When the reaction HfCp(NMe2)3 → Hf(C5H5)(NMe2)2* + NMe2* (HfCp(NMe2)3 = (cyclopentadienyl)tris(dimethylamido)hafnium) at a full inhibitor layer of pivalic acid (bound by tBuCOOH → C5H9O2* + ½ H2; 3.8 per nm²), less one molecule per cell, on clean Ru(0001) (1.57 nm² supercell, gas pressure 10 Pa) is calculated with transition-state theory on rev-vdW-DF2//r²SCAN+rVV10 (remark: not checked against measurements; the inhibitors move aside, over an unknown barrier; with estimated vibrations), the log10(k/s⁻¹) from the adsorbed state at 250 °C is -9.9. We ran transition-state theory on ωB97M-V//r²SCAN+rVV10 on the reaction O-H* + Ru(chd)(CO)3 → O-Ru(CO)3(chd·H)* (Ru(chd)(CO)3 = tricarbonyl(1,3-cyclohexadiene)ruthenium) at a full inhibitor layer of acetic acid (bound by AcOH + OH* → C2H3O2* + H2O; 3.4 per nm²), less one molecule per cell, on amorphous SiO2 surface with an OH density of 4.1 nm⁻² (1.45 nm² supercell, gas pressure 10 Pa) (remark: not checked against measurements; an unconfirmed saddle; one patch of a glass that a learned potential made; the slab has a lower form; with estimated vibrations) and found that its log10(k/s⁻¹) from the adsorbed state at 250 °C is -1.2. We ran transition-state theory on optB88-vdW//r²SCAN+rVV10 on the reaction N-[C3H7Cl2Si]* + Ru(EtCp)2 → N-Ru(EtCp)* + [C3H7Cl2Si]EtCp (Ru(EtCp)2 = bis(ethylcyclopentadienyl)ruthenium) at a full inhibitor layer of trichloro(propyl)silane (bound by Si(nPr)Cl3 + H* → SiC3H7Cl2* + HCl; 2.6 per nm²) on a-Si3N4 slab terminated by NH2 (4.3 nm⁻²) and NH (4.3 nm⁻²) (1.16 nm² supercell, gas pressure 10 Pa) (remark: not checked against measurements; from a constrained structure, not a true saddle; its edge-sharing tetrahedra may be unusually reactive; one patch of a glass that a learned potential made; the slab has a lower form; with estimated vibrations) and found that its log10(k/s⁻¹) from the adsorbed state at 250 °C is -46.2. We ran transition-state theory on HSE06-D3(BJ)//r²SCAN+rVV10 on the reaction O-[C4H12NSi]* + HfCl4 → O-HfCl3* + [C4H12NSi]Cl* at a full inhibitor layer of bis(dimethylamino)dimethylsilane (bound by SiMe2(NMe2)2 + H* → SiC4H12N* + C2H7N; 2.0 per nm²), less one molecule per cell, on amorphous TiO2 surface with an OH density of 4.1 nm⁻² (1.46 nm² supercell, gas pressure 10 Pa) (remark: not checked against measurements; a higher saddle may lie on the way; one patch of a glass that a learned potential made; with estimated vibrations) and found that its log10(k/s⁻¹) from the adsorbed state at 250 °C is -3.3. When the reaction [C4H7O]* + Mo(NtBu)2(NMe2)2 → NMe2* + [C4H7O]Mo(NtBu)2(NMe2)* (Mo(NtBu)2(NMe2)2 = bis(tert-butylimido)bis(dimethylamido)molybdenum) at a full inhibitor layer of butanal (bound by butanal → C4H7O* + ½ H2; 5.9 per nm²), less one molecule per cell, on bare Mo(110) (1.54 nm² cell, gas at 10 Pa) is calculated with transition-state theory on rev-vdW-DF2//r²SCAN+rVV10 (remark: not checked against measurements; from a constrained structure, not a true saddle; with estimated vibrations), the log10(k/s⁻¹) from the adsorbed state at 250 °C is -45.7. We ran transition-state theory on rev-vdW-DF2//r²SCAN+rVV10 on the reaction Ru(chd)(CO)3 → C9H7O3Ru* + H* (by C-H scission, with the H going to the surface's N; Ru(chd)(CO)3 = tricarbonyl(1,3-cyclohexadiene)ruthenium) on pristine (100) surface of TiN (1.16 nm² supercell, gas pressure 10 Pa) (remark: this method missed its lab check on sticking probabilities; with estimated vibrations) and found that its log10(k/s⁻¹) from the adsorbed state at 250 °C is 2.2. We ran transition-state theory on rev-vdW-DF2//r²SCAN+rVV10 on the reaction Si-H* + Hf(NMe2)4 → Si-Hf(NMe2)3* + HNMe2 (Hf(NMe2)4 = tetrakis(dimethylamido)hafnium) on Si0.5Ge0.5(100)-(2×1), with one H on each dimer atom (1.22 nm² cell, gas at 10 Pa) (remark: this method missed its lab check on sticking probabilities; a lower path may exist; one random arrangement of the alloy; with estimated vibrations) and found that its log10(k/s⁻¹) from the adsorbed state at 250 °C is 7.7. When the reaction RuCp2 → Ru(C5H5)* + C5H5* (with further changes of bonds, opening one of the surface's Si-Si bonds; RuCp2 = bis(cyclopentadienyl)ruthenium) on H-capped silicon (100)-(2×1) surface, one H on each atom of the dimers (1.18 nm² supercell, gas pressure 10 Pa) is calculated with transition-state theory on optB88-vdW//r²SCAN+rVV10 (remark: r2SCAN+rVV10 missed its lab check on sticking probabilities; a higher saddle may lie on the way; other bonds change too; the saddle covers only part of the step; with estimated vibrations), the log10(k/s⁻¹) from the adsorbed state at 250 °C is -10.1.